DFT results

Compound  Case  Theory  Remark  BE(O 1s) relative to E_vac of the surface prior to adsorption (single-line experimental calibration) [eV]  Oxygen 1s core-electron binding energy shift (ΔCEBE) from the same level in the substrate [eV]
CH3-terminated amorphous SiO2 (4.1 Si-CH3 nm⁻²)  surface O atom (bonded to Si; 4.1 Å below the adsorbate-free surface's top heavy atom) beside intact adsorbed OH, coverage 0.69 per nm²  HSE06 ΔSCF on r2SCAN+rVV10 geometries  its lab check passed, but had no case like this; one small patch, and a learned potential made the glass; at best metastable, as a reacted form is lower; a bond of the surface opens; less sure, as electrons probably drifted into a level that the hole pulls down; about the mean of a spin-split line  539.23  1.95
aminated monoclinic HfO2(001), with 3.8 bridging NH2 and 3.8 bridging OH per nm²  O atom (bonded to Ru; one of 3 alike) of intact adsorbed RuO4, coverage 0.95 per nm²  HSE06 ΔSCF on r2SCAN+rVV10 geometries  its lab check passed, but had no case like this; the surface is metastable, as it has a lower form; less sure, as electrons probably drifted into a level that the hole pulls down  536.84  2.14